monoclinic ordered Zr0.5Ti0.5S2 [C2/m] / r²SCAN+rVV10 / elastic constant C46: -18.1 GPa
monoclinic ordered Ba0.5Sr0.5As [Cm] / r²SCAN+rVV10 / elastic constant C44: 21.0 GPa / elastic constant C55: 26.1 GPa / elastic constant C66: 14.7 GPa / elastic constant C15: 4.8 GPa / elastic constant C25: -5.6 GPa / elastic constant C35: 1.3 GPa
rhombohedral Ag2BaSn2Sr2 [R-3m] / r2SCAN / elastic constant C11: 77.6 GPa / elastic constant C12: 24.0 GPa / elastic constant C13: 16.8 GPa / elastic constant C33: 36.8 GPa / elastic constant C44: 18.5 GPa / elastic constant C14: 0.6 GPa
α-NiMoO4 [C2/m] / r²SCAN+U / elastic constant C46: 5.0 GPa
tetragonal Ag6BaSn2 [P4/mmm] / r2SCAN / elastic constant C11: 111 GPa / elastic constant C12: 22.0 GPa / elastic constant C13: 53.8 GPa / elastic constant C33: 102 GPa / elastic constant C44: 31.4 GPa / elastic constant C66: 10.1 GPa
trigonal Au2LaSi2Y [P-3m1] / r2SCAN / elastic constant C11: 203 GPa / elastic constant C12: 74.4 GPa / elastic constant C13: 68.8 GPa / elastic constant C33: 114 GPa / elastic constant C44: 49.4 GPa / elastic constant C14: 6.8 GPa
orthorhombic Ba3P4Sn [Pnma] / r²SCAN+rVV10 / elastic constant C44: 22.3 GPa / elastic constant C55: 17.9 GPa / elastic constant C66: 27.8 GPa
BaAu4Zn6 [P-6m2] / r2SCAN / elastic constant C11: 111 GPa / elastic constant C12: 81.8 GPa / elastic constant C13: 75.0 GPa / elastic constant C33: 119 GPa / elastic constant C44: 23.0 GPa
monoclinic BaGeTe3 [C2/m] / r²SCAN+rVV10 / elastic constant C44: 17.7 GPa / elastic constant C55: 19.5 GPa / elastic constant C66: 1.9 GPa / elastic constant C15: 5.1 GPa / elastic constant C25: 0.8 GPa / elastic constant C35: 8.8 GPa
orthorhombic BaCuO3Y [Cmcm] / r2SCAN (remark: elastically unstable) / elastic constant C44: -6.8 GPa / elastic constant C55: 39.7 GPa / elastic constant C66: 24.2 GPa
triclinic O11PbPt4Sr4 [P-1] / r2SCAN / elastic constant C45: 0.3 GPa / elastic constant C46: -2.9 GPa / elastic constant C56: -2.7 GPa
orthorhombic Al3GeSr2 [Pmm2] / r2SCAN / elastic constant C11: 122 GPa / elastic constant C12: 13.3 GPa / elastic constant C13: 33.6 GPa / elastic constant C22: 74.7 GPa / elastic constant C23: 12.7 GPa / elastic constant C33: 131 GPa
monoclinic MgO6Rh3 [P2/m] / r2SCAN / elastic constant C44: 52.4 GPa / elastic constant C55: 83.5 GPa / elastic constant C66: 47.2 GPa / elastic constant C15: -14.2 GPa / elastic constant C25: -19.3 GPa / elastic constant C35: -8.3 GPa
Ba3AlO4F [Pnma] / r2SCAN / elastic constant C44: 44.1 GPa / elastic constant C55: 38.5 GPa / elastic constant C66: 37.2 GPa
hexagonal Sn6TmV6 [P6/mmm] / r2SCAN / elastic constant C11: 254 GPa / elastic constant C12: 75.8 GPa / elastic constant C13: 59.9 GPa / elastic constant C33: 268 GPa / elastic constant C44: 79.2 GPa
type-II clathrate germanium / r2SCAN / elastic constant C11: 120 GPa / elastic constant C12: 33.0 GPa / elastic constant C44: 43.1 GPa